Computed values

Compound  Symmetry  Case  Method  Remark  Result
N  P1̄, no. 2  -  rev-vdW-DF2  -  longest distance from N to its first shell of neighbours 1.111 Å
4H-Ag  -  uniaxial strain ∥ [112̄0]: -2%  r2SCAN  -  density of states within about 0.2 eV of the Fermi level 0.262 states/eV per atom; mean Fermi velocity 14.46 10⁵ m/s; energy relative to the unstrained cell 1.925 meV/atom; uniaxial stress, positive in tension -2.403 GPa
Mn₂Ge  P6₃/mmc, no. 194  opposite spins on successive (112̄0) layers  r2SCAN  -  calculated band gap 0.00 eV
HfTiZr₄Si₄  P4/m, no. 83  -  PBEsol  -  elastic constant C33 208.9 GPa; elastic constant C44 122.5 GPa; Poisson's ratio (Hill average) 0.227; longitudinal speed of sound in a polycrystal 6.460 km/s; transverse speed of sound in a polycrystal 3.841 km/s; elastic Debye temperature 486.4 K
Hf₄TiPt₃  Cmmm, no. 65  -  r2SCAN  -  calculated band gap 0.00 eV
FeCo2Pb  Fm-3m  -  SCAN  -  density of states within about 0.2 eV of the Fermi level 0.180 states/eV per atom; mean Fermi velocity 8.921 10⁵ m/s; spin polarisation near the Fermi level 76.10 %; largest spin moment on one atom 3.144 μB
Sc6IrCo  I4/mmm  -  PET-OMat-S (machine-learned potential)  -  elastic constant C44 43.61 GPa; Poisson's ratio (Hill average) 0.288; longitudinal speed of sound in a polycrystal 4.702 km/s; transverse speed of sound in a polycrystal 2.566 km/s; elastic Debye temperature 310.0 K
Ba₃SrMg₂Si₄O₁₄  Cm, no. 8  uniaxial strain ∥ [010]: +3%  PBEsol  -  volume 15.1 Å³/atom
Hf₃Fe₄In  R3̄m, no. 166  -  PBEsol  -  density of states within about 0.2 eV of the Fermi level 1.057 states/eV per atom
NaHgS  C2/m, no. 12  -  PBEsol  -  transverse speed of sound in a polycrystal 1.107 km/s; elastic Debye temperature 125.8 K
Hf₂Ti₂S₅Se₃  Pm, no. 6  -  rev-vdW-DF2  -  calculated band gap 0.00 eV
SrAuS2  C2/m  -  MGGAC  doubtful  hole mass (harmonic mean over directions) 0.906 m_e
CoNi₂  C2/m, no. 12  [010] axis strained by -3%, remaining dimensions unchanged  PBEsol  doubtful  energy relative to the unstrained cell 10.41 meV/atom
Mg₄Zn₃O₇  R3̄m, no. 166  R3̄m site ordering, fraction of unlike pairs = 14%  r2SCAN  -  calculated smallest direct gap 2.638 eV
4H-ZnSe  -  P63mc (form 2) before relaxation  r2SCAN  -  energy relative to the P63mc (form 1) structure 1.02 meV/atom
Fe₃Al₅  P4/mmm, no. 123  -  PBEsol  -  shear modulus (Hill average) 106.1 GPa; Young's modulus (Hill average) 261.7 GPa; elastic constant C11 283.1 GPa; elastic constant C12 118.2 GPa; elastic constant C13 113.8 GPa; elastic constant C33 222.1 GPa
Cu₃VS₃Te  R3m, no. 160  -  DD-RSH-CAM  -  calculated smallest direct gap 2.300 eV
Sn₃SeTe₂  P3̄m1, no. 164  at the lattice parameters of Ge₃SeTe₂  r2SCAN  -  bulk modulus 79 GPa
Ba₂Pb₂As₂O  I4/mmm, no. 139  at the lattice parameters of Ba₂Ca₂As₂O  LDA  -  density of states within about 0.2 eV of the Fermi level 0.110 states/eV per atom
CaPdSn₆  P4/mmm, no. 123  -  HSE12s  -  density of states within about 0.2 eV of the Fermi level 0.454 states/eV per atom
C2F3N  P21/c  at 1.5 GPa  rVV10  doubtful: the cell isn't fully relaxed  hole mass (harmonic mean over directions) 4.858 m_e
HgIn₄P₄Te  R3m, no. 160  -  HSE06  -  calculated band gap 0.33 eV
C₅H₅BrClN  Pca2₁, no. 29  pressurized to 2 GPa  HISS  -  mean electron effective mass 2.30 m_e
PtFe₄Ni₃  C2, no. 5  uniaxial strain ∥ [100]: +3%  PBEsol  -  volume 11.6 Å³/atom
WRe₂S₂Se₄  Cm, no. 8  -  HSE06+D3(BJ)  -  calculated smallest direct gap 1.002 eV
Mn₂Ag  I4/mmm, no. 139  -  MACE-MPA-0 (machine-learned potential)  not the ground state  lowest optical phonon at the zone centre (negative if imaginary) 94.69 cm⁻¹
MgTaCo₆  P4/mmm, no. 123  -  HSE06  doubtful: the run may have ended in a false, metastable or unconverged electronic or spin state  lowest optical phonon at the zone centre (negative if imaginary) -464.2 cm⁻¹
Al4NP2Sb  Pm  Pm order with 46% unlike pairs  PBEsol  -  density of states within about 0.4 eV of the Fermi level 0.170 states/eV per atom
Fe5Si  P4/mmm  -  PBEsol  doubtful: it relaxed to a cell whose proportions differ from the given one's by over 8%  formation energy -0.19 eV/atom
CaLaAuSSe₂  Cmcm, no. 63  -  PBEsol  -  formation energy -1.51 eV/atom
MgPtGa  P6₃/mmc, no. 194  -  r2SCAN  -  volume 16.2 Å³/atom
MgZn₃S₂Se₂  Cmm2, no. 35  -  MACE-MPA-0 (machine-learned potential)  -  formation energy -0.89 eV/atom